Simulation summary

Calculations on a neutral Cu-on-Al antisite (Cu_Al) (next to 5 Al, 5 Co and 4 Cu) in intermetallic Co2Cu2Al3 (space group I4mm) (35-atom cell) with PBEsol yield a mean radial displacement of the defect's first coordination shell (positive outward) of -0.008 Å and a maximum atomic displacement in the host lattice of 0.069 Å. Calculations on a (110) slab of ordered AgTe0.5S0.5 (space group Cmc21) (12.2 Å film) with HSE06 (remark: doubtful: it includes the strain energy of another functional's geometry) yield a surface energy per unit area of 0.3 J/m². Calculations on N substituting for P (site 1 of 5) in InGa7P5As3 (space group Pm) (1 in 10) with r2SCAN yield an a-axis lattice constant of 6.784 Å, a length of lattice vector b of 3.911 Å, a lattice parameter c of 12.97 Å, an average bond length at the dopant site (4 nearest neighbors) of 2.103 Å and a relative change in mean atomic volume of -2.959 %. With PBEsol, we obtain for a (110) slab of intermetallic Mg4ZnSn3 (space group P4/mmm) (9.1 Å film) (remark: doubtful) a mean density of states in a window of roughly ±0.2 eV centred on EF of 0.308 states/eV per atom. With r2SCAN, we obtain for a neutral Ni-site vacancy (V_Ni) in intermetallic CaFe2Ni3 (space group P6/mmm) (36-atom cell) a mean density of states in a window of roughly ±0.4 eV centred on EF of 0.527 states/eV per atom, a DOS spin polarization near EF of -48.45 %, a net spin magnetization integrated over the cell of 44.61 Bohr magnetons and a maximum atom-resolved spin moment of 3.072 Bohr magnetons. Calculations on a substitutional F impurity at the O site (F_O) (site 3 of 3) in Ba2LaRuO6 (barium lanthanum ruthenium oxide) (space group P-1) (1 in 24) with r2SCAN+D3(BJ)-ATM (remark: not the ground state) yield a net spin magnetization integrated over the cell of 11 Bohr magnetons and a maximum atom-resolved spin moment of 1.724 Bohr magnetons. With PBEsol, we obtain for intermetallic CaRh2Al2 (space group P4/nmm) an incompressibility of 111 GPa. Calculations on a neutral Mg vacancy in MgRh2Si (space group P4/mmm) (32-atom cell, from the pure elements) with OFR2 (remark: doubtful: it includes the strain energy of another functional's geometry) yield a ΔEf of 2.0 eV. With HSE06, we obtain for ordered In0.75Ga0.25Sb0.75As0.25 (space group Pm) a calculated Eg of 0.3 eV. Calculations on Hf substituting for Ti (site 1 of 8) in Ti2Ta (space group P21/m) (1 in 32) with PBEsol yield an energy of substitution of 0.1 eV. Calculations on a (110) slab of Pb4GeTe5 (space group I4) (21.3 Å film) with HSE06 yield a VBM depth below vacuum of 4.7 eV. With r2SCAN, we obtain for a substitutional Cr impurity at the Ga site (Cr_Ga) in intermetallic Mn2CoGa (space group F-43m) (1 in 8) (remark: doubtful: the run may have ended in a false, metastable or unconverged electronic or spin state) an a-axis lattice constant of 5.898 Å, an average bond length at the dopant site (8 nearest neighbors) of 2.539 Å and a relative change in mean atomic volume of 0.279 %.